DFT results

[PBEsol] A15 Nb3Sb, pressurized to 6 GPa: lattice parameter a = 5.184 Å, crystal density = 9.544 g/cm^3, mean NN distance = 2.669 Å, shortest Nb nearest-neighbour distance = 2.592 Å, longest Nb–neighbour distance in the first coordination sphere = 3.175 Å, volumetric change = -2.962 % [measured: Nb3Sb (β-W, Pm-3n) at ambient pressure: a = 5.264 Å, density 8.83 g/cm³]
[GLLB-SC] Zn2STe (R3m), -1% uniaxial strain along [0001]: calculated lowest direct bandgap = 0.939 eV
[PBEsol] Zn2Pb (Fm-3m): electronic density of states near the Fermi level (within about 0.2 eV) = 0.293 states/eV per atom, ⟨v_F⟩ = 10.52 10⁵ m/s, C11 = 37.48 GPa, C12 = 48.00 GPa, C44 = -4.59 GPa
[PBE+SOC] hcp Hf (P63/mmc): electronic density of states near the Fermi level (within about 0.2 eV) = 0.799 states/eV per atom, ⟨v_F⟩ = 3.768 10⁵ m/s